Calculations on the point defect Ptᵢ⁰ in BaPt₂Zn₂ (space group I4/mmm) (25-atom simulation cell) with r2SCAN meta-GGA yield a greatest distance moved by any host atom of 0.528 Å.
With r2SCAN meta-GGA, we obtain for a neutral Ni-on-Al antisite (site 1 of 6) in Ta2NbNi3Al6 (space group Cm) (36-atom cell) a greatest distance moved by any host atom of 0.143 Å.
Calculations on the point defect V_{Se}⁰ (5-fold site) in CsScUSe₅ (space group Cmcm) (32-atom simulation cell) with DFT (PBEsol) yield a greatest distance moved by any host atom of 1.143 Å.
With r2SCAN meta-GGA, we obtain for the point defect Fᵢ⁰ in Mg₃Zn₄S₇ (space group Cm) (42-atom simulation cell) a greatest distance moved by any host atom of 0.343 Å.
Calculations on the point defect Fᵢ⁰ in SrRuIrO₆ (space group P312) (27-atom simulation cell) with r2SCAN meta-GGA (remark: doubtful) yield a greatest distance moved by any host atom of 0.206 Å.
With r2SCAN meta-GGA, we obtain for the point defect Nᵢ⁰ in Sc₃Ag₄Ge₂ (space group P31m) (27-atom simulation cell) a greatest distance moved by any host atom of 0.208 Å.
Calculations on a neutral O interstitial in Mg4TiSiO8 (space group C2/m) (28-atom cell) with r2SCAN meta-GGA yield a greatest distance moved by any host atom of 0.559 Å.
Calculations on a neutral Ge interstitial in BaRh6Ge4 (space group P-6m2) (33-atom cell) with r2SCAN meta-GGA yield a greatest distance moved by any host atom of 0.474 Å.